First-principles data

Formula; Symmetry; Theory; Width of the hyperbolic region [eV]; Mean ε2 over 800–2500 nm (interband only, no Drude term)
IrRh5; C2/m; r2SCAN; 0.00; 65
Sn2InPd2; Pmmn; r2SCAN; 0.00; 39
SrCu6Sn6; Immm; r2SCAN; 0.00; 63
Au3Mg2Y3; P63/mcm; r2SCAN; 0.00; 35
Ga5Cu2Ca; Immm; r2SCAN; 0.00; 41
Au2Pd2Mo; P-3m1; r2SCAN; 0.00; 43
Pt5Sr2Si4; Fmmm; r2SCAN; 0.00; 31
SrCaZn2; Amm2; r2SCAN; 0.00; 29
CaIr3Sn2; P6/mmm; r2SCAN; 0.00; 28
La2N; R-3m; r²SCAN+rVV10; 0.00; 30
ErPtZn; Pnma; r2SCAN; 0.00; 41
Bi5GaSr2; I4mm; r²SCAN+rVV10; 0.00; 46
Sn2In2Ag7Mg; I4/mmm; r2SCAN; 0.00; 72
AlZn5Cu4; C2/m; r2SCAN; 0.00; 49
Fe2RhSi; P4mm; r2SCAN; 0.00; 35
Ag2Pt2B; P4/mbm; r2SCAN; 0.37; 7.9
Ta5Nb2; I4/mmm; r2SCAN; 0.00; 11
AlNi2Ho2; Immm; r2SCAN; 0.00; 38
PtLaGe; I41md; r2SCAN; 0.00; 34
PdMg4Ba; Pmma; r2SCAN; 0.00; 39
SrPdZn2In; Imm2; r2SCAN; 0.00; 42
TiSc3; P63/mmc; r2SCAN; 0.00; 27
theta-Fe3C; -; r2SCAN; 0.00; 48
ScSi2; Cmcm; r2SCAN; 0.00; 28
AlNi4Mg3; P4/mmm; r2SCAN; 0.00; 28
Sr4AuIn3; P4/mmm; r2SCAN; 0.00; 24
Fe4Co; R-3m; r2SCAN; 0.00; 27
AlPd2Sc2; C2/c; r2SCAN; 0.00; 45
Zn8Au2Pd; Imm2; r2SCAN; 0.00; 51
Ga2InAg4; Cmmm; r2SCAN; 0.00; 38
PtNi2Te6; C2/m; r²SCAN+rVV10; 0.00; 42
CaSc2Zn6; P6/mmm; r2SCAN; 0.00; 39